With PBEsol, we obtain for MgRh2Al (Fm-3m) a C44 of 100.5 GPa, a ν (Hill average) of 0.263, a vL (polycrystal) of 6.227 km s⁻¹, a transverse wave speed cT in a polycrystalline solid of 3.531 km s⁻¹ and an elastic-constant Debye temperature TD of 488.5 K.
Calculations on YInW2O8 (P-3m1) with PET-OMat-S (machine-learned potential) yield a C44 of 5.49 GPa, a ν (Hill average) of 0.338, a vL (polycrystal) of 2.954 km s⁻¹, a transverse wave speed cT in a polycrystalline solid of 1.461 km s⁻¹ and an elastic-constant Debye temperature TD of 178.6 K.
Calculations on Cd7ZnTe8 (P3m1) with Stillinger-Weber (force field) yield a C44 of 17.50 GPa, a ν (Hill average) of 0.304, a vL (polycrystal) of 3.476 km s⁻¹, a transverse wave speed cT in a polycrystalline solid of 1.845 km s⁻¹ and an elastic-constant Debye temperature TD of 191.0 K.
With PET-OMAD-S (machine-learned potential), we obtain for magnesium metastannate (MgSnO3) (R32) a C44 of 78.03 GPa, a ν (Hill average) of 0.285, a vL (polycrystal) of 6.776 km s⁻¹, a transverse wave speed cT in a polycrystalline solid of 3.717 km s⁻¹ and an elastic-constant Debye temperature TD of 549.6 K.
Calculations on TiPdNiIn (F-43m) with HSE06 yield a C44 of 58.97 GPa, a ν (Hill average) of 0.390, a vL (polycrystal) of 4.835 km s⁻¹, a transverse wave speed cT in a polycrystalline solid of 2.051 km s⁻¹ and an elastic-constant Debye temperature TD of 278.4 K.
With PET-MAD-S 1.6 (machine-learned potential), we obtain for Pb4Cd2Se5Te (P-3m1) a C44 of 25.95 GPa, a ν (Hill average) of 0.321, a vL (polycrystal) of 3.155 km s⁻¹, a transverse wave speed cT in a polycrystalline solid of 1.619 km s⁻¹ and an elastic-constant Debye temperature TD of 177.4 K.
With PET-OMAD-S (machine-learned potential), we obtain for In2S2Te (I41md) a C44 of 11.04 GPa, a ν (Hill average) of 0.246, a vL (polycrystal) of 2.689 km s⁻¹, a transverse wave speed cT in a polycrystalline solid of 1.560 km s⁻¹ and an elastic-constant Debye temperature TD of 164.3 K.
Calculations on Hf3AuCu2 (P4/mmm) with SevenNet-l3i5 (machine-learned potential) yield a C44 of 43.47 GPa, a ν (Hill average) of 0.409, a vL (polycrystal) of 3.640 km s⁻¹, a transverse wave speed cT in a polycrystalline solid of 1.425 km s⁻¹ and an elastic-constant Debye temperature TD of 183.4 K.
Calculations on SrHOI (P63mc) with MACE-MPA-0 (machine-learned potential) yield a C44 of 4.85 GPa, a ν (Hill average) of 0.362, a vL (polycrystal) of 3.383 km s⁻¹, a transverse wave speed cT in a polycrystalline solid of 1.574 km s⁻¹ and an elastic-constant Debye temperature TD of 184.5 K.
Calculations on CuSiAsS (R3m) with PET-OMAD-S (machine-learned potential) yield a C44 of 30.91 GPa, a ν (Hill average) of 0.301, a vL (polycrystal) of 5.487 km s⁻¹, a transverse wave speed cT in a polycrystalline solid of 2.927 km s⁻¹ and an elastic-constant Debye temperature TD of 366.6 K.
With MACE-MPA-0 (machine-learned potential), we obtain for WMoVCrC2 (P4mm) a C44 of 122.4 GPa, a ν (Hill average) of 0.320, a vL (polycrystal) of 7.378 km s⁻¹, a transverse wave speed cT in a polycrystalline solid of 3.793 km s⁻¹ and an elastic-constant Debye temperature TD of 567.2 K.
Calculations on IrCuZnSn (I-4m2) with PET-OMAD-S (machine-learned potential) yield a C44 of 56.91 GPa, a ν (Hill average) of 0.371, a vL (polycrystal) of 4.236 km s⁻¹, a transverse wave speed cT in a polycrystalline solid of 1.918 km s⁻¹ and an elastic-constant Debye temperature TD of 262.8 K.
Calculations on Al4NP2As (R3m) with PBEsol yield a C44 of 37.38 GPa, a ν (Hill average) of 0.321, an empirically estimated Vickers hardness of 5.684 GPa, a vL (polycrystal) of 6.969 km s⁻¹, a transverse wave speed cT in a polycrystalline solid of 3.582 km s⁻¹ and an elastic-constant Debye temperature TD of 453.1 K.
With PET-OMat-S (machine-learned potential), we obtain for ScHfIr2 (I4/mmm) a C44 of 79.85 GPa, a ν (Hill average) of 0.325, a vL (polycrystal) of 4.392 km s⁻¹, a transverse wave speed cT in a polycrystalline solid of 2.237 km s⁻¹ and an elastic-constant Debye temperature TD of 288.8 K.
With PBEsol, we obtain for Ba3As2Sb (P-62m) a C44 of 18.77 GPa, a ν (Hill average) of 0.310, a vL (polycrystal) of 3.284 km s⁻¹, a transverse wave speed cT in a polycrystalline solid of 1.724 km s⁻¹ and an elastic-constant Debye temperature TD of 172.1 K.
Calculations on Co2PtNiAl2 (P4mm) with PET-OMat-S (machine-learned potential) yield a C44 of 131.1 GPa, a ν (Hill average) of 0.302, a vL (polycrystal) of 5.444 km s⁻¹, a transverse wave speed cT in a polycrystalline solid of 2.901 km s⁻¹ and an elastic-constant Debye temperature TD of 418.5 K.
With PET-OMat-S (machine-learned potential), we obtain for Ba3Cr2S6 (I4/mmm) a C44 of 15.15 GPa, a ν (Hill average) of 0.308, a vL (polycrystal) of 4.369 km s⁻¹, a transverse wave speed cT in a polycrystalline solid of 2.303 km s⁻¹ and an elastic-constant Debye temperature TD of 260.2 K.
Calculations on LaIrAl3 (I4mm) with SevenNet-0 (machine-learned potential) (remark: doubtful: it relaxed to a cell whose proportions differ from the given one's by over 8%) yield a C44 of 26.78 GPa, a ν (Hill average) of 0.391, a vL (polycrystal) of 4.560 km s⁻¹, a transverse wave speed cT in a polycrystalline solid of 1.931 km s⁻¹ and an elastic-constant Debye temperature TD of 237.1 K.
Calculations on Ca2ScTaO6 (P4/mmm) with SevenNet-0 (machine-learned potential) yield a C44 of 63.55 GPa, a ν (Hill average) of 0.274, a vL (polycrystal) of 7.080 km s⁻¹, a transverse wave speed cT in a polycrystalline solid of 3.948 km s⁻¹ and an elastic-constant Debye temperature TD of 554.0 K.
Calculations on In3Ga2As2Bi3 (R3m) with PBEsol yield a C44 of 17.38 GPa, a ν (Hill average) of 0.318, a vL (polycrystal) of 3.220 km s⁻¹, a transverse wave speed cT in a polycrystalline solid of 1.665 km s⁻¹ and an elastic-constant Debye temperature TD of 175.8 K.
With PET-OMAD-S (machine-learned potential), we obtain for MgLaCu2 (P63/mmc) a C44 of 23.01 GPa, a ν (Hill average) of 0.349, a vL (polycrystal) of 3.907 km s⁻¹, a transverse wave speed cT in a polycrystalline solid of 1.881 km s⁻¹ and an elastic-constant Debye temperature TD of 231.9 K.
With BLYP, we obtain for Cs2AsBr5 (I4mm) a C44 of 2.95 GPa, a ν (Hill average) of 0.277, a vL (polycrystal) of 1.734 km s⁻¹, a transverse wave speed cT in a polycrystalline solid of 0.963 km s⁻¹ and an elastic-constant Debye temperature TD of 88.27 K.
Calculations on Cs2NbOF5 (I4mm) with MACE-MPA-0 (machine-learned potential) yield a C44 of 3.86 GPa, a ν (Hill average) of 0.377, a vL (polycrystal) of 2.090 km s⁻¹, a transverse wave speed cT in a polycrystalline solid of 0.928 km s⁻¹ and an elastic-constant Debye temperature TD of 108.8 K.
Calculations on RbInS2 (I-4m2) with PET-OMAD-S (machine-learned potential) yield a C44 of 16.41 GPa, a ν (Hill average) of 0.284, a vL (polycrystal) of 3.708 km s⁻¹, a transverse wave speed cT in a polycrystalline solid of 2.037 km s⁻¹ and an elastic-constant Debye temperature TD of 225.8 K.